Simulation summary

zinc blende boron nitride, C_N–Si_B complex, charge +1, spin 1/2, about C3v symmetry, nucleus: B with 3 N at 1.56 to 1.58 Å and 1 C at 1.57 Å, 1.57 Å from the atom with the most spin, mean of 3 alike
functional: DFT-HSE06
remark: probably depends on the cell's size; in a test radical the isotropic part was over 25% off the all-electron value
isotropic component of the boron-11 hyperfine interaction: -12.5 MHz
b(¹¹B) (A∥ = a + 2b): 2.07 MHz